Calculated properties

GGA-PBE gives InTe (space group Fm-3m) (at 2 GPa) a density of states within about 0.2 eV of the Fermi energy of 0.473 states/eV per atom.